DFT results

AM05 predicts that orthorhombic SrNiAuZn$_2$ in Cmcm, no. 63 (remark: doubtful) has an E$_{mix}$ (ref. SrAu$_2$Zn$_2$ and SrNi$_2$Zn$_2$, both I4/mmm) of -11.61 meV atom⁻¹. DFT-LDA predicts that orthorhombic NbTi$_3$Si$_4$ in Pmm2, no. 25 has a near-Fermi-level density of states (DOS, window half-width ≈ 0.2 eV) of 0.518 states/eV per atom.